Simulation summary

Compound & Symmetry & System & Method & Result \\
\hline
Pt3Ni3Ge2Si & Pm & -3% biaxial strain in the (001) plane & PET-OMat-S (machine-learned potential) & energy difference ΔE with respect to the unstrained lattice 14.65 meV atom⁻¹; mean in-plane stress σ∥ (positive = tensile) -6.026 GPa \\
rock-salt SnSe & Fm-3m & +1.2% biaxial strain in the (110) plane & DFT-LDA & energy difference ΔE with respect to the unstrained lattice 2.150 meV atom⁻¹; mean in-plane stress σ∥ (positive = tensile) 1.342 GPa \\
TiCdCu2S4 & I-42m & (110) in-plane biaxial strain of -0.75% & PET-MAD-S 1.6 (machine-learned potential) & energy difference ΔE with respect to the unstrained lattice 0.662 meV atom⁻¹; mean in-plane stress σ∥ (positive = tensile) -0.757 GPa \\
VTi3HfN5 & Cm & (100) in-plane biaxial strain of +1% & MACE-MPA-0 (machine-learned potential) & energy difference ΔE with respect to the unstrained lattice 2.755 meV atom⁻¹; mean in-plane stress σ∥ (positive = tensile) 4.411 GPa \\
β-Ga2O3 & C2/m & +2.4% biaxial strain in the (001) plane, other dimensions held & DFT (PBEsol) & energy difference ΔE with respect to the unstrained lattice 12.67 meV atom⁻¹; mean in-plane stress σ∥ (positive = tensile) 8.719 GPa \\
Ni3S2 & R32 & +1.5% biaxial strain in the (0001) plane & MACE-MPA-0 (machine-learned potential) & energy difference ΔE with respect to the unstrained lattice 3.835 meV atom⁻¹; mean in-plane stress σ∥ (positive = tensile) 2.988 GPa \\
VTiHf3N5 & Imm2 & uniaxial strain ε = +1% along [010] & PET-MAD-S 1.6 (machine-learned potential) & energy difference ΔE with respect to the unstrained lattice 1.553 meV atom⁻¹; uniaxial stress (tension positive) 4.744 GPa \\
HgCd5Se6 & Cm & uniaxial strain ε = +1.2% along [100] & Stillinger-Weber (force field) & energy difference ΔE with respect to the unstrained lattice 0.916 meV atom⁻¹; uniaxial stress (tension positive) 0.884 GPa \\
ordered CdS0.8Te0.2 & R3m & uniaxial ε_[0001] = +1.5%, ε⊥ = 0 & Stillinger-Weber (force field) & energy difference ΔE with respect to the unstrained lattice 2.007 meV atom⁻¹; uniaxial stress (tension positive) 1.611 GPa \\
K4OI2 & I4/mmm & (100) in-plane biaxial strain of +1% & PET-OMat-S+D3(BJ) (machine-learned potential) & energy difference ΔE with respect to the unstrained lattice 0.834 meV atom⁻¹; mean in-plane stress σ∥ (positive = tensile) 0.374 GPa \\
Sn4PbSe5 & I4/mmm & (001) in-plane biaxial strain of -0.8% & LAK & energy difference ΔE with respect to the unstrained lattice 1.431 meV atom⁻¹; mean in-plane stress σ∥ (positive = tensile) -0.940 GPa \\
Zr3GeO8 & I-42m & (001) biaxial strain, ε∥ = +2.4%, ε⊥ = 0 & DFT-LDA & energy difference ΔE with respect to the unstrained lattice 22.19 meV atom⁻¹; mean in-plane stress σ∥ (positive = tensile) 13.32 GPa \\
BiK2SbF12 & Cmmm & uniaxial strain ε = +3% along [100] & PET-OMAD-S (machine-learned potential) & energy difference ΔE with respect to the unstrained lattice 1.051 meV atom⁻¹; uniaxial stress (tension positive) 0.624 GPa \\
ordered Hf0.5Zr0.5N & P-6m2 & (10-10) in-plane biaxial strain of +0.75% & PET-OMat-S (machine-learned potential) & energy difference ΔE with respect to the unstrained lattice 1.953 meV atom⁻¹; mean in-plane stress σ∥ (positive = tensile) 3.589 GPa \\
ZnGdPO & R-3m & uniaxial strain ε = -0.5% along [1-100] & MACE-MPA-0 (machine-learned potential) & energy difference ΔE with respect to the unstrained lattice 0.186 meV atom⁻¹; uniaxial stress (tension positive) -0.695 GPa \\
ordered In0.6Al0.2Ga0.2As & Cm & uniaxial strain ε = +1% along [010] & DFT (PBEsol) & energy difference ΔE with respect to the unstrained lattice 0.664 meV atom⁻¹; uniaxial stress (tension positive) 0.819 GPa \\
SbInSe2Te & - & two-dimensional (2D) nanosheet, in-plane strain: +1%, biaxial & PET-OMAD-S (machine-learned potential) & energy difference ΔE with respect to the unstrained lattice 1.485 meV atom⁻¹; mean in-plane 2D stress (positive = tensile) 0.809 N/m \\
AlScGa4N6 & Cm & uniaxial ε_[001] = -3.6%, ε⊥ = 0 & PET-MAD-S 1.6 (machine-learned potential) & energy difference ΔE with respect to the unstrained lattice 14.39 meV atom⁻¹; uniaxial stress (tension positive) -11.07 GPa \\
corundum-type Cr2O3 & - & uniaxial strain ε = +0.75% along [11-20] & rigid-ion Morse (force field) & energy difference ΔE with respect to the unstrained lattice 0.497 meV atom⁻¹; uniaxial stress (tension positive) 2.176 GPa \\
TaSbV2O10 & P4 & +1.6% biaxial strain in the (001) plane, other dimensions held & DFT (PBEsol) & energy difference ΔE with respect to the unstrained lattice 1.935 meV atom⁻¹; mean in-plane stress σ∥ (positive = tensile) 2.068 GPa \\
VHf2C3 & C2/m & uniaxial ε_[010] = +2%, ε⊥ = 0 & PET-OMAD-S (machine-learned potential) & energy difference ΔE with respect to the unstrained lattice 6.400 meV atom⁻¹; uniaxial stress (tension positive) 9.168 GPa \\
β-Ag2Te & - & (010) in-plane biaxial strain of -4.5% & MACE-MPA-0 (machine-learned potential) & energy difference ΔE with respect to the unstrained lattice 26.91 meV atom⁻¹; mean in-plane stress σ∥ (positive = tensile) -4.256 GPa \\
GaAl3O6 & Pm & +0.8% biaxial strain in the (001) plane & DFT (PBEsol) & energy difference ΔE with respect to the unstrained lattice 1.792 meV atom⁻¹; mean in-plane stress σ∥ (positive = tensile) 4.098 GPa \\
AlGaP2 & P-4m2 & -2.25% uniaxial strain along [110] & DFT-LDA & energy difference ΔE with respect to the unstrained lattice 2.870 meV atom⁻¹; uniaxial stress (tension positive) -1.988 GPa \\